Simulation summary

InZnPt (space group F-43m, cubic) | DFT-HSE06 | C44 18.42 GPa | polycrystalline Poisson's ratio ν (Hill average) 0.421 | longitudinal acoustic velocity (polycrystalline average) 3.488 km/s | shear sound speed (polycrystalline) 1.290 km/s | Debye temperature from elastic constants 160.9 K
AlFe2Sc2 (space group Immm, orthorhombic) | MACE-MPA-0 (machine-learned potential) | E_f -0.29 eV atom⁻¹
Hg5ZnSe4Te2 (space group P3m1, trigonal) | HISS | volume per atom 29.7 Å³ per atom
BAl3N2P2 (space group P3m1, trigonal) | DFT-r2SCAN (remark: without LO-TO splitting) | highest phonon wavenumber at q = 0 (without LO–TO splitting) 1241 1/cm
ordered Sn0.25Si0.75 (space group R3m, rhombohedral), -0.8% biaxial strain in the (0001) plane | DFT-HSE06 | theoretical electronic band gap 0.60 eV
GaRhSr (space group P4/nmm, tetragonal), +1.5% biaxial strain in the (001) plane, other dimensions held | DFT-PBEsol (remark: without LO-TO splitting) | highest phonon wavenumber at q = 0 (without LO–TO splitting) 223 1/cm
Y2O2Te (yttrium oxytelluride) (space group P-3m1, trigonal) | MACE-MPA-0 (machine-learned potential) | modulus of rigidity (Hill average) 44.07 GPa | modulus of elasticity (Hill average) 110.6 GPa | C11 130.8 GPa | C12 52.40 GPa | C13 42.03 GPa | C33 141.3 GPa
WMoSi3C5 (space group R3m) | LAK (remark: doubtful: it includes the strain energy of another functional's geometry) | E_f 0.20 eV atom⁻¹